First-principles data

We ran B3LYP-D4/C-PCM with no outer waters on [ZrF(OH)3(H2O)2]⁰(aq) (distorted octahedral structure, 2S + 1 = 1) and found that its Zr–F bond length is 1.998 angstrom, its shortest Zr–O(hydroxide) distance is 2.009 angstrom, its Zr–OH bond length (max) is 2.020 angstrom, its shortest bond distance between zirconium and an aqua ligand is 2.335 angstrom and its longest Zr–OH2 bond length is 2.373 angstrom.